Calculated properties

Calculations on Zr5IrGa2 in I4/mmm with r2SCAN meta-GGA yield a volume of 19.2 Å³ per atom. With r2SCAN meta-GGA, we obtain for vanadium at the Cd position in cinnabar-type CdTe (1 out of 12) a net spin moment of the cell of 3 μB and a largest spin moment on one atom of 2.760 μB. Calculations on YLuLa6O2 in Pmma with r2SCAN+D3(BJ) yield a density of states within about 0.4 eV of the Fermi level of 0.879 states/eV per atom. Calculations on a thin (110)-oriented layer of TiTa2Ru4Al (≈9 Å thick, Al → Ir substitution at the outermost Al sites) with HSE06 hybrid DFT yield a work function of 4.78 eV. With HSE06 hybrid DFT, we obtain for a thin (001)-oriented layer of Ca2In2Bi3 (film thickness ca. 10 Å, {0001} surface in the underlying hexagonal setting, Cd substitution at the outermost In positions) a density of states within about 0.2 eV of the Fermi level of 0.468 states/eV per atom. Calculations on MgAu3Zn4 (010) in C2/m (film 9.1 angstroms in thickness) with BEEF-vdW yield a density of states within about 0.2 eV of the Fermi level of 0.299 states/eV per atom. Calculations on Nb8V in C2/m with optPBE-vdW yield a density of states within about 0.4 eV of the Fermi level of 1.442 states/eV per atom. With r2SCAN meta-GGA, we obtain for LuCu2Si2 (100) in I4/mmm (film 7.7 angstroms in thickness) (remark: doubtful) a density of states within about 0.2 eV of the Fermi level of 0.419 states/eV per atom. With GGA-PBEsol, we obtain for As substituting for N in Na5MoNO4 in Cmcm (1 in 4) a substitution energy of 1.08 eV. With GGA-PBEsol, we obtain for PdAu3Sn6 (11-20) in P3m1 (film 9.0 angstroms in thickness) a calculated band gap of 0.00 eV. Calculations on WNiSi (001) in Pnma (film 13.9 angstroms in thickness) with r2SCAN+rVV10 yield a density of states within about 0.2 eV of the Fermi level of 0.556 states/eV per atom. Calculations on CoNi2Zn (100) in I4/mmm (film 7.1 angstroms in thickness) with r2SCAN meta-GGA yield a surface energy of 2.03 J/m². With r2SCAN+SOC, we obtain for the point defect V_{Si}× (site 3 of 3) in NbWSi3C5 in P3m1 (40-atom supercell, referenced to the pure elements) (remark: doubtful: it includes the strain energy of another functional's geometry) a formation energy of 5.89 eV. Calculations on PdCrO4 in Cmmm with PET-OMat-S (machine-learned potential) yield a volume of 10.4 Å³ per atom. With HSEsol+SOC, we obtain for Y5ScGa2O2 in Amm2 a density of states within about 0.4 eV of the Fermi level of 0.541 states/eV per atom. Calculations on pyrochlore Y2Ir2O7 with SevenNet-l3i5 (machine-learned potential) yield a longitudinal speed of sound in a polycrystal of 5.927 km/s, a transverse speed of sound in a polycrystal of 3.002 km/s and an elastic Debye temperature of 434.0 K.